[rVV10] C₂BrNO (No. 2) (remark: doubtful): hole conductivity effective mass (directional harmonic mean) = 2.542 mₑ
[DFT (PBEsol)] InPS₂Se₂ (No. 1) (remark: doubtful): hole conductivity effective mass (directional harmonic mean) = 0.729 mₑ
[r2SCAN meta-GGA] Li2BaCaAs2 (P-3m1): hole conductivity effective mass (directional harmonic mean) = 0.238 mₑ
[MS1] K₂VCl₃F (No. 71) (remark: not the ground state): hole conductivity effective mass (directional harmonic mean) = 2.472 mₑ, maximum local spin moment = 2.666 μB